1. monoclinic HfO2 (space group P21/c), Lu on Hf's site next to interstitial Cu, charge -1, spin 1/2, about C1 symmetry, nucleus: Cu with 4 O at 1.96 to 2.34 Å, 3 Hf at 2.59 to 2.74 Å and 1 Lu at 2.64 Å, part of the defect and with the most spin: HSE (remark: transition-metal guests' couplings missed their lab check; this charge is never the stable one) principal value of A(⁶³Cu) closest to zero 1866 MHz, principal value of A(⁶³Cu) with the second-largest magnitude 1918 MHz, largest-magnitude principal value of the ⁶³Cu hyperfine tensor 2022 MHz, core-polarization contribution to the isotropic hyperfine coupling constant of ⁶³Cu 6.83 MHz